First-principles data

Q: What does rev-vdW-DF2 give for the dissociation of Mo(HCl)(NH2)Cl2* into Mo(NH2)Cl2* and HCl* on Mo/N-terminated β-Mo2N(001) (remark: this method puts whole depositions too far uphill)?
A: The reaction energy (each species adsorbed separately) is 0.08 eV.

Task: estimate the RPBE//rev-vdW-DF2 result for the elementary step HCHO* → CH2* + O* at the Al/Co-terminated (110) surface of CoAl (remark: not checked against measurements).
Answer: reaction energy (each species adsorbed separately) -0.53 eV

Q: What does RPBE//r2SCAN+rVV10 give for the reaction O-H* + NiCp2 → O-Ni(C5H5)* + CpH (first ligand exchange) on OH-terminated α-cristobalite SiO2(101), 4.9 single SiOH/nm² (surface supercell of 1.63 nm²) (remark: not checked against measurements; its electronic state is in doubt)?
A: The reaction energy (from the separated reactants to the adsorbed products, before desorption) is 0.86 eV and the desorption energy of the gaseous product is -0.17 eV.

Q: What does RPBE//rev-vdW-DF2 give for CCC* → C2* + C* on Si-terminated PtSi(011) (b < a < c setting) (remark: not checked against measurements; the surface itself rearranges)?
A: The reaction energy (each species adsorbed separately) is 1.64 eV.

Q: What does r2SCAN+rVV10 give for the reaction HfCl4 → HfCl3* + Cl* at a full inhibitor layer of 3-hexyne (bound by hexyne + H* → C6H11*; 2.5 per nm²) on amorphous HfO2 with 6.7 OH per nm² (1.19 nm² cell) (remark: not checked against measurements; includes a rearrangement of the surface; one patch of a glass that a learned potential made)?
A: The reaction energy (from the separated reactants to the adsorbed products) is -1.21 eV.

Task: estimate the RPBE//rev-vdW-DF2 result for the dissociation of adsorbed AlH into adsorbed Al and adsorbed H on Al/Ni-terminated NiAl(110) (remark: this method puts whole depositions too far uphill).
Answer: reaction energy (each species adsorbed separately) 0.43 eV

Q: What does rev-vdW-DF2 give for the reaction AlCl3F* → AlCl2F* + Cl* on Al-terminated Al3Ti(110) (remark: this method puts whole depositions too far uphill)?
A: The reaction energy (each species adsorbed separately) is -0.26 eV.

Q: What does r2SCAN+rVV10//rev-vdW-DF2 give for the reaction ZrCl4* + H* → ZrCl3* + HCl* on Si-terminated ZrSi2(021) (axes c < a < b) (remark: this method puts whole depositions too far uphill)?
A: The reaction energy (each species adsorbed separately) is 1.40 eV.

Task: estimate the rev-vdW-DF2 result for loss of one Br atom from adsorbed MoO2Br2 to the surface, forming MoO2Br* and Br*, on Si-terminated MoSi2(112) in the tetragonal phase (remark: this method puts whole depositions too far uphill; the surface itself rearranges).
Answer: reaction energy (each species adsorbed separately) -1.07 eV

Q: What does rev-vdW-DF2//r2SCAN+rVV10 give for the reaction Hf(NO3)4 → Hf(NO3)4* (between the inhibitors) at a full inhibitor layer of (dimethylamino)trimethylsilane (bound by SiMe3(NMe2) → SiC5H14N* + ½ H2; 1.9 per nm²) on clean (0001) surface of ruthenium (supercell area of 1.57 nm²) (remark: not checked against measurements; other bonds change too; the inhibitors move aside, over an unknown barrier)?
A: The reaction energy (from the separated reactants to the adsorbed products) is -4.56 eV.

Task: estimate the rev-vdW-DF2//r2SCAN+rVV10 result for the reaction HfCp(NMe2)3 → C11H22HfN3* + H* (by C-H scission; HfCp(NMe2)3 = (cyclopentadienyl)tris(dimethylamido)hafnium) at a full inhibitor layer of 1,2,4-triazole (bound by triazole → C2H2N3* + ½ H2; 5.4 per nm²) on clean (111) surface of copper (supercell area of 1.48 nm²) (remark: not checked against measurements; the inhibitors move aside, over an unknown barrier).
Answer: reaction energy (from the separated reactants to the adsorbed products) -1.28 eV

Task: estimate the optB88-vdW//rev-vdW-DF2 result for Mo(321): N2H4* → 2 NH2* (remark: not checked against measurements).
Answer: reaction energy (each species adsorbed separately) -3.52 eV

Q: What does r2SCAN+rVV10//rev-vdW-DF2 give for c-[CCCH2CH2CCCH2CH]* + O* → c-[CCCH2CHCCCHCH2]* + OH* on Rh(211) (remark: not checked against measurements; the slab's lower magnetic state isn't used)?
A: The reaction energy (each species adsorbed separately) is -0.25 eV.

Task: estimate the RPBE//rev-vdW-DF2 result for the reaction TiCpCl2* + AlH3Cl* → TiHCpCl2* + AlH2Cl* on Al-terminated γ-TiAl(110) (remark: this method puts whole depositions too far uphill; may include the slab's own magnetism; a bond is so stretched that an adsorbate may be little more than its pieces).
Answer: reaction energy (each species adsorbed separately) 0.05 eV

Q: What does r2SCAN+rVV10 give for the etch step *AlF + *F → AlF2(g) (the Al is an adatom, and takes F from the terrace) on Al(111) bearing 8.2 terrace F per nm² (cell area 1.10 nm²) (remark: not checked against measurements; other bonds change too; the initial surface has a lower form; the open-shell product is less sure)?
A: The reaction energy (to the separated products) is 1.49 eV.

Task: estimate the RPBE//rev-vdW-DF2 result for the conversion of adsorbed CH2CO and adsorbed oxygen into adsorbed CHCO and adsorbed OH on Pt(111) (remark: not checked against measurements).
Answer: reaction energy (each species adsorbed separately) -0.03 eV

Q: What does RPBE//rev-vdW-DF2 give for the reaction chain-C6* → 2 CCC* on Ni/Si-terminated NiSi(111) (chain-C6: a chain of bare carbon atoms) (remark: not checked against measurements; the surface itself rearranges)?
A: The reaction energy (each species adsorbed separately) is -0.55 eV.

Task: estimate the r2SCAN+rVV10//rev-vdW-DF2 result for the reaction MoCl5* + SiH3* → MoCl4* + SiH3Cl* on Si-terminated Mo3Si(110) (remark: this method puts whole depositions too far uphill).
Answer: reaction energy (each species adsorbed separately) -0.30 eV

Task: estimate the RPBE//r2SCAN+rVV10 result for the reaction Cl* + H* → HCl(g) (recombinative desorption) at neighbouring atoms of two dimers in one row (Si-Cl and Si-H) on otherwise H-covered Si(001)-2×1, with one Ga atom in the nearest like top site that isn't bonded to the site (no H on Ga, 2.36 nm² cell) (remark: not checked against measurements).
Answer: reaction energy (to the separated products) 2.75 eV

Q: What does optB88-vdW//rev-vdW-DF2 give for the reaction SiH3* → SiH2* + H* on Si-terminated MnP-type RhSi(011) (axes b < a < c) (remark: not checked against measurements)?
A: The reaction energy (each species adsorbed separately) is -0.14 eV.

Task: estimate the rev-vdW-DF2//r2SCAN+rVV10 result for the reaction OH* + nPrCOOH → C4H7O2* + H2O (nPrCOOH = butanoic acid) on amorphous Al2O3 with 7.2 OH/nm² (supercell area of 1.11 nm²) (remark: not checked against measurements; one patch of a glass that a learned potential made; the slab has a lower form).
Answer: reaction energy (from the separated reactants to the adsorbed products) -0.98 eV and reaction energy (from the separated reactants to the separated products, with the surface annealed) -0.77 eV

Task: estimate the r2SCAN+rVV10 result for the etch step (*Si)2(*SiH)GeH + H2O2(g) → (*Si)2GeH(OH) + *SiH(OH) (H2O2 breaking the Ge-Si dimer bond) on Si0.5Ge0.5(100) (2×1) reconstruction with one H on each atom of the dimers (initial first coordination shell of one Ge: H at 1.54 Å and Si at 2.40, 2.41, 2.44 Å, in-plane cell area 1.22 nm²) (remark: not checked against measurements; one random arrangement of the alloy).
Answer: reaction energy (from the separated reactants to the product) -4.66 eV

Task: estimate the PBE0-D3(BJ) on r2SCAN+rVV10 geometries result for the reaction Si-N + NH3 → Si-NH2 + H-N of one molecule with one Si-N bond in amorphous hydrogenated silicon nitride (SiN:H) with 20 atomic percent hydrogen (simulation cell Si44N62H26) (lowest located in a site search for this bond type) (remark: the same calculation in r2SCAN+rVV10 missed its lab check on reaction energies; the glass is a bond-switching model; includes a lasting rearrangement of the glass).
Answer: reaction energy (from the free gas and the empty glass, negative if favourable) -1.16 eV

Task: estimate the rev-vdW-DF2//r2SCAN+rVV10 result for the reaction CoCp2 → Co(C5H5)* + C5H5* (CoCp2 = bis(cyclopentadienyl)cobalt) on bare Co(0001) (0.84 nm² cell) (remark: not checked against measurements).
Answer: reaction energy (from the separated reactants to the adsorbed products) -2.77 eV